{"compound": "monoclinic SrAg₃Ga₂(110)", "space_group": "C2/m", "system": "film 8.2 angstroms in thickness", "method": "GGA-PBEsol", "electronic density of states near the Fermi level (within about 0.2 eV) [states/eV per atom]": 0.529}
{"compound": "orthorhombic Ti₂ZnGe₃(010)", "space_group": "Amm2", "system": "film 9.1 angstroms in thickness", "method": "BEEF-vdW", "work function Φ [eV]": 4.73}
{"compound": "Pb2Sn3HgTe6", "space_group": "P-1", "system": "neutral Te vacancy (next to 2 Hg, 1 Pb and 3 Sn), 36-atom cell, from the pure elements", "method": "MS-PBEl", "remark": "doubtful: it includes the strain energy of another functional's geometry", "defect formation enthalpy ΔHf [eV]": 0.41}
{"compound": "tetragonal zinc(II) oxide(110)", "space_group": "I4/m", "system": "film 11.6 angstroms in thickness", "method": "vdW-DF2", "E_vac − E_VBM [eV]": 6.25, "measured": "ZnO (P63mc): ionisation energy = 7.82 eV (photoemission threshold)"}
{"compound": "Ti2Cu3Al", "space_group": "Cmmm", "system": "(100) surface, 4.1 Å film", "method": "GGA-PBEsol", "γ_surf [J/m2]": 1.89}
{"compound": "cubic ZrAg₂In", "space_group": "Fm3̄m", "system": "neutral indium-site vacancy (V_In), relative to the pure elements, supercell of 32 atoms", "method": "LDA", "remark": "doubtful", "defect formation enthalpy ΔHf [eV]": 1.87}
{"compound": "BiAsSe3", "space_group": "R3m", "system": "sheet, 1 layer", "method": "HISS", "calculated bandgap energy [eV]": 1.48}
{"compound": "monoclinic Ge₂SSe₃", "space_group": "Cm", "method": "HSE06+D3(BJ)", "calculated largest energy gap near the Fermi level [eV]": 2.121, "calculated E_LUMO − E_HOMO [eV]": 2.121}
{"compound": "monoclinic FePdNi₄(100)", "space_group": "C2/m", "system": "film 3.8 angstroms in thickness", "method": "GGA-PBEsol", "average distance from each atom to its closest neighbor [angstrom]": 2.374, "height difference between the highest and lowest nuclei in the film [angstrom]": 2.326, "closest atom–atom distance [angstrom]": 2.326}
{"compound": "CrPdAs", "space_group": "Pnma", "system": "(010) surface, 7.5 Å film", "method": "r²SCAN", "work function Φ [eV]": 4.62}
{"compound": "orthorhombic zinc germanium nitride(010)", "space_group": "Pna2₁", "system": "film 12.8 angstroms in thickness", "method": "HSE", "calculated lowest direct bandgap [eV]": 2.930, "measured": "bulk ZnGeN2 (orthorhombic, Pna21): band gap = 3.3 eV (direct)"}
{"compound": "monoclinic europium thiosilicate", "space_group": "P2₁/m", "system": "lutetium on the europium site (Lu_Eu) (site 2 of 2), 25% Lu substitution", "method": "PBEsol+U", "remark": "doubtful", "total spin magnetic moment of the cell [μ_B]": 21, "largest local magnetic moment (spin contribution) [μ_B]": 6.734}
{"compound": "monoclinic Ga₃PAs₂(100)", "space_group": "C2", "system": "film 5.9 angstroms in thickness", "method": "LDA", "remark": "doubtful: it includes the strain energy of another functional's geometry", "γ_surf [J/m2]": 0.92}
{"compound": "orthorhombic Hf₃Rh₂CuGaAl₂(010)", "space_group": "Amm2", "system": "film 18.5 angstroms in thickness", "method": "GGA-PBEsol", "remark": "doubtful", "electronic density of states near the Fermi level (within about 0.2 eV) [states/eV per atom]": 0.485}
{"compound": "Zr2Ni7", "space_group": "C2/m", "system": "(001) surface, 11.9 Å film", "method": "r²SCAN", "γ_surf [J/m2]": 2.35}
{"compound": "orthorhombic HgZnS₂(010)", "space_group": "Pmn2₁", "system": "film 8.0 angstroms in thickness", "method": "r²SCAN", "E_vac − E_VBM [eV]": 5.96}
{"compound": "monoclinic Rb₂ZrCl₂I₄(001)", "space_group": "C2/m", "system": "film 19.2 angstroms in thickness", "method": "MS0", "remark": "doubtful: it includes the strain energy of another functional's geometry", "γ_surf [J/m2]": 0.05}
{"compound": "hexagonal PbZnSe₂", "space_group": "P6₃mc", "method": "r2SCAN-L", "hole conductivity effective mass (directional harmonic mean) [m_e]": 0.792}
{"compound": "HfSnTe4", "space_group": "P3m1", "system": "Bi substituting for Te (site 3 of 4), 1 in 16", "method": "rev-vdW-DF2", "electronic density of states near the Fermi level (within about 0.4 eV) [states/eV per atom]": 0.484}
{"compound": "orthorhombic Sr₂Ni₃", "space_group": "Immm", "method": "GGA-PBEsol", "volume [Å³ per atom]": 19.5}
{"compound": "tetragonal Ba₂ThS₆(100)", "space_group": "P4₂/nmc", "system": "film 5.5 angstroms in thickness", "method": "r²SCAN", "E_vac − E_VBM [eV]": 4.70}
{"compound": "rhombohedral Au₃ZnSn₃(112̄0)", "space_group": "R3̄", "system": "film 7.9 angstroms in thickness", "method": "r2SCAN+SOC", "γ_surf [J/m2]": 0.53}
{"compound": "InGa5Te4S2", "space_group": "Cm", "system": "sheet, 1 layer", "method": "rVV10", "remark": "doubtful", "E_vac − E_VBM [eV]": 5.50}
{"compound": "gamma-Ba₄Ta₂O₉", "space_group": "P6₃/m", "system": "bismuth on the tantalum site (Bi_Ta), 1 out of 4", "method": "HSE", "calculated largest energy gap near the Fermi level [eV]": 4.005, "calculated E_LUMO − E_HOMO [eV]": 4.005}